Formula; System; Method; Remark; Result
polar orthorhombic ZrO₂ (space group 29) with cation-site Er at 6.25% and compensating O vacancies on 1.56% of the O sublattice; (111) epitaxial film, biaxial strain of -2%, alloy modelled by one Zr₃₀Er₂O₆₃ SQS, spatially uniform switching via a tetragonal structure; r2SCAN+rVV10; 4f levels left out; "volume per cation site (at the transition state) 33.66 Å³; calculated band gap (at the transition state) 4.05 eV"
beryllium- and tin-codoped wurtzite GaN, with 12.5% and 12.5% of cation sites occupied, respectively; fully relaxed, one Ga₃₆Be₆Sn₆N₄₈ SQS, uniform switching through the layered hexagonal (P6_3/mmc) structure; r2SCAN+rVV10; -; "volume per cation site (at the transition state) 22.53 Å³; c/a ratio (at the transition state) 1.475; calculated band gap (at the transition state) 0.89 eV"
hexagonal wurtzite Al₀.₇₅Sc₀.₂₅N with a cation-site Si fraction of 8.33% and an anion-site C fraction of 8.33%; fully relaxed, one Al₃₂Sc₁₂Si₄C₄N₄₄ SQS, uniform switching through the layered hexagonal (P6_3/mmc) structure; r2SCAN+rVV10; -; "volume per cation site (at the transition state) 21.34 Å³; c/a ratio (at the transition state) 1.289; calculated band gap (at the transition state) 1.82 eV"
polar orthorhombic HfO₂ (space group 29) with cation-site Ho at 6.25% and compensating O vacancies on 1.56% of the O sublattice; stress-free, one Hf₃₀Ho₂O₆₃ SQS, most favourable unconstrained ferroelectric reversal path identified in a cell of 32 f.u.; r2SCAN+rVV10; 4f levels left out; "volume per cation site (at the transition state) 33.20 Å³; calculated band gap (at the transition state) 3.76 eV"
polar orthorhombic (Pca21) HfO2 with Se on 3.12% of the anion sites; stress-free, Hf32O62Se2 cell, lowest unconstrained path found for polarization reversal in 32 formula units; r2SCAN+rVV10; -; "volume per cation site (at the transition state) 33.94 Å³; calculated band gap (at the transition state) 2.76 eV"
Zr-doped layered hexagonal Al₀.₇₅Sc₀.₂₅N with charge-compensating cation vacancies (Zr on 6.25%, vacancies on 2.08% of cation sites), layers held flat; epitaxially strained to the (0001) plane of the wurtzite phase at 0% biaxial strain, single Al₃₂Sc₁₂Zr₃N₄₈ SQS; r2SCAN+rVV10; -; "volume per cation site 20.94 Å³; c/a ratio 1.376; mean in-plane stress (positive if tensile) -20.8 GPa"
zinc blende AlN with Li on 2.08% of the cation sites and Ti on 4.17% of the cation sites; stress-free, one quasi-random Al45Ti2LiN48 cell; r2SCAN+rVV10; -; volume per cation site 20.99 Å³
polar orthorhombic HfO₂ (space group 29) with cation-site Sr at 6.25% and compensating O vacancies on 3.12% of the O sublattice; (111) film, +2% biaxial strain, Hf₃₀Sr₂O₆₂ SQS cell, homogeneous polarization switching via Pbcm with O crossing the cation planes; r2SCAN+rVV10; the polar phase is strongly distorted; "volume per cation site (at the transition state) 33.83 Å³; calculated band gap (at the transition state) 3.94 eV"
wurtzite ZnO with Cd on 25% of the cation sites; (0001) film at +1% biaxial strain, one quasi-random Zn36Cd12O48 cell, lowest unconstrained path found for polarization reversal in 48 formula units; r2SCAN+rVV10; -; "volume per cation site (at the transition state) 25.77 Å³; c/a ratio (at the transition state) 1.579; calculated band gap (at the transition state) 0.80 eV"
strontium and germanium co-doped zinc blende AlN, 12.5 at.% Sr and 12.5 at.% Ge on the cation sublattice; zero stress, one Al₃₆Sr₆Ge₆N₄₈ special quasirandom structure (SQS); r2SCAN+rVV10; -; volume per cation site 22.97 Å³
h-BN-like GaN with 8.33% In substitution on the cation sublattice, layers constrained to be planar; epitaxially strained to the (0001) plane of the wurtzite phase at 0% biaxial strain, single Ga₄₄In₄N₄₈ SQS; r2SCAN+rVV10; -; "volume per cation site 22.81 Å³; c/a ratio 1.598; mean in-plane stress (positive if tensile) -18.0 GPa"
polar orthorhombic (Pca21) HfO2 with La on 6.25% of the cation sites and V on 6.25% of the cation sites; stress-free, one quasi-random Hf28La2V2O64 cell, uniform polarization reversal with the polar and spacer layers swapping roles; r2SCAN+rVV10; another path to the same state is lower; "volume per cation site (at the transition state) 35.77 Å³; calculated band gap (at the transition state) 2.42 eV"